DFT results

Formula & System & Method & Remark & Relative energy ΔE of the reactant complex (free gas + empty glass = 0) [eV] \\
\hline
amorphous Si40O40N18C10H14 cell representing SiOCN with 11 at.% H & reaction Si-N + HBr → Si-Br + H-N of one molecule with one Si-N bond, for cleavage of one typical 1.78 Å bond between the Si under attack (bound to 1 O, 2 N, 1 C) and the departing N (bound to 3 Si, at 109° and 126° to that bond) & rev-vdW-DF2 on r2SCAN+rVV10 geometries & not checked against measurements; the glass is a bond-switching model & -0.59 \\
H-free amorphous silicon oxycarbide with 9 at.% C (Si42C10O64 model) & reaction Si-C + HCl → Si-Cl + H-C of one molecule with one Si-C bond, r(Si–C) = 1.88 Å, one bond chosen for a low product energy, attacked SiO_3C_1, leaving CSi_4, angles to the bond 108°, 110°, 128° & rev-vdW-DF2 on r2SCAN+rVV10 geometries & not checked against measurements; the glass is a bond-switching model & -0.43 \\
Si52N56H16 supercell representing Si-rich amorphous SiN:H with 13 at% H & reaction Si-Si + NH3 → Si-NH2 + H-Si of one molecule with one Si-Si bond, selected Si–Si bond, r = 2.43 Å, low TS energy, attacked Si bound to 3 N and 1 Si, leaving Si bound to 1 H, 2 N and 1 Si at 106°, 110° and 117° to the bond & PBE0-D3(BJ) on r2SCAN+rVV10 geometries & not checked against measurements; the glass is a bond-switching model & -0.48 \\
TiSi2O6 in non-crystalline form & reaction Si-O + H2O → Si-OH + H-O of one molecule with one Si-O bond, single representative site, bond length 1.61 Å, bond angle 139° at the leaving O, nearest neighbors 4 O for the attacked Si and 1 Si and 1 Ti for the leaving O & rev-vdW-DF2 on r2SCAN+rVV10 geometries & not checked against measurements; a learned potential made the glass; other bonds change too; the search is unsure in glasses with a metal; counted from a lower form of the glass & -0.47 \\
As2Se3 in non-crystalline form & reaction Se-Se + H2O → Se-OH + H-Se of one molecule with one Se-Se bond, at one 2.36 Å bond picked for a low product, with the attacked Se bonded to 1 Se and 1 As, and the leaving Se to 1 Se and 1 As at an angle of 108° to the bond & r2SCAN on r2SCAN+rVV10 geometries & not checked against measurements; a learned potential made the glass & -0.33 \\
amorphous InGaZnO4 & reaction In-O + H2 → In-H + H-O of one molecule with one In-O bond, at one 2.2 Å bond picked for a low transition state, with the attacked In bonded to 5 O, and the leaving O to 2 Zn and 2 In at angles of 103°, 104° and 105° to the bond & r2SCAN on r2SCAN+rVV10 geometries & not checked against measurements; a learned potential made the glass; other bonds change too; the search is unsure in glasses with a metal; includes a lasting rearrangement of the glass & 1.06 \\
amorphous GeSe & reaction Ge-Ge + H2 → Ge-H + H-Ge of one molecule with one Ge-Ge bond, at one 2.65 Å bond picked for a low transition state, with the attacked Ge bonded to 2 Se and 2 Ge, and the leaving Ge to 2 Se and 2 Ge at angles of 92°, 114° and 116° to the bond & r2SCAN+rVV10 & not checked against measurements; a learned potential made the glass & 0.23 \\
carbon-doped oxide (SiCOH) with one CH3 per Si (amorphous Si22C22O33H66 model) & reaction Si-O + CH3OH → Si-OCH3 + H-O of one molecule with one Si-O bond, at one Si–O–Si linkage of 132°, 1.63 Å breaking bond selected for a low-energy saddle point, target Si bonded to 3 O and 1 C, leaving O to 2 Si & r2SCAN on r2SCAN+rVV10 geometries & not checked against measurements; the glass is a bond-switching model & -0.24 \\
amorphous SiBCN with 8% H (modelled as Si28B24N54C8H10) & reaction Si-C + CH3OH → Si-OCH3 + H-C of one molecule with one Si-C bond, at one 1.82 Å bond picked for a low transition state, with the attacked Si bonded to 3 N and 1 C, and the leaving C to 1 B and 2 Si at angles of 106° and 133° to the bond & r2SCAN+rVV10 & not checked against measurements; the glass is a bond-switching model; other bonds change too; this glass's gap and easiest reactions may be those of defects; counted from a lower form of the glass & -0.79 \\
Zn2SiO4 in non-crystalline form & reaction Zn-O + H2 → Zn-H + H-O of one molecule with one Zn-O bond, a single bond of length 3.36 Å selected for low TS energy, target Zn bound to 3 O, departing O bound to 1 Si plus 2 Zn at 65°, 113° and 139° from the bond & r2SCAN on r2SCAN+rVV10 geometries & not checked against measurements; a learned potential made the glass; other bonds change too; the search is unsure in glasses with a metal; counted from a lower form of the glass & -0.16 \\
CaMgSi2O6 in non-crystalline form & reaction Si-O + HF → Si-F + H-O of one molecule with one Si-O bond, at one typical 1.67 Å bond of the attacked SiO4 unit, leaving O shared by 2 Si and 1 Ca, its other bonds at 88° and 111° to this one & rev-vdW-DF2 on r2SCAN+rVV10 geometries & not checked against measurements; a learned potential made the glass; other bonds change too; the search is unsure in glasses with a metal & -0.51 \\
MgSiO3 in non-crystalline form & reaction Si-O + H2 → Si-H + H-O of one molecule with one Si-O bond, at one typical 1.73 Å bond of the attacked SiO4 unit, leaving O shared by 2 Si and 1 Mg, its other bonds at 94° and 158° to this one & r2SCAN on r2SCAN+rVV10 geometries & not checked against measurements; a learned potential made the glass; the search is unsure in glasses with a metal & 1.14 \\
Al2SiO5 in non-crystalline form & reaction Al-O + HBr → Al-Br + H-O of one molecule with one Al-O bond, one site picked for a low TS, d(Al–O) = 2.09 Å, CN(attacked Al) = 5 O, CN(leaving O) = 1 Si + 2 Al, angles to the bond at O = 92°, 132° & r2SCAN+rVV10 & not checked against measurements; a learned potential made the glass; the search is unsure in glasses with a metal & -0.62 \\